r²SCAN run on YAg5 [F-43m] finished: shortest Ag–Ag distance = 2.73 Å, shortest Y–Ag distance = 3.22 Å
r²SCAN run on RaGa2O4 [P6322] finished: hole effective mass in the ab plane = 20 m_e, hole effective mass along c = 3.6 m_e
r²SCAN run on Ag₄CaPd [F-43m] finished: ⟨ε_2^inter⟩ (800–2500 nm) = 41
r²SCAN run on F₆KOsRb [P312] finished: electron effective mass for density of states calculations = 22 m_e, effective density of states for electrons at room temperature = 2.7e+21 cm⁻³, E(next same-spin CB) − E(lowest CB) = 0.00 eV, absolute energy difference between the majority- and minority-spin conduction band edges = 2.26 eV, effective hole mass for density of states calculations = 16 m_e, valence band effective density of states N_v at room temperature = 1.6e+21 cm⁻³
HSE run on C15H11N3O4S [P21] finished: computed minimum direct band gap = 2.31 eV, computed band gap with SOC = 2.31 eV
GW (G0W0 from r2SCAN) run on zinc blende SZn [F-43m] finished: computed minimum direct band gap = 3.74 eV, VBM quasiparticle weight Z = 0.78, quasi-particle pole strength at the conduction band bottom = 0.81, computed band gap with SOC = 3.72 eV, computed min. direct gap (incl. SOC) = 3.72 eV; vs lab value: band gap = 3.6 eV (sphalerite), band gap = 3.7 eV (zincblende, 300 K)
r²SCAN run on LaPd2Pt3 [P6/mmm] finished: electronic density of states N(E_F) with SO coupling = 0.73 per eV per atom
r²SCAN run on HgNpGe2O8 [C2/m] finished: total magnetic moment per atom = 0.00 μB per atom
r²SCAN run on NiPt(CN)6 [Fm-3m] finished: number of electrons in occupied 2p states per N atom = 3.6, nitrogen 2p band centre (filled states only, valence band top at zero) = -3.18 eV
r²SCAN run on NiMn2Te4 [C2/m] finished: site-projected magnetic moment of Ni = -0.98 Bohr magnetons, site-projected magnetic moment of Mn = 3.99 Bohr magnetons
r2SCAN+U run on F₆Rb₄V [R-3c] finished: ab-plane effective electron mass = 0.55 m_e, m_e*[001] = 0.57 m_e
r2SCAN+rVV10 run on Br₆RbScY [P-31c] finished: ΔH_f = -1.95 eV per atom
r²SCAN run on BiO₆Ru₂ [P-31m] finished: largest sphere-integrated spin magnetisation = 1.29 Bohr magnetons
r²SCAN run on Ba3Gd2O5Br2 [I4/mmm] finished: number of electrons in occupied 2p states per O atom = 5.1, oxygen 2p band centre (filled states only, valence band top at zero) = -1.48 eV, number of electrons in occupied 4p states per Br atom = 5.7, bromine 4p band centre (filled states only, valence band top at zero) = -2.29 eV
r2SCAN+rVV10 run on C₁₂H₁₁BrN₂O₂S [P-1] finished: splitting of the top two valence bands = 0.04 eV
r²SCAN run on La21Mo8C12Bi7 [Fm-3m] finished: shortest Mo–C distance = 2.09 Å, shortest La–C distance = 2.55 Å, shortest La–Bi distance = 3.44 Å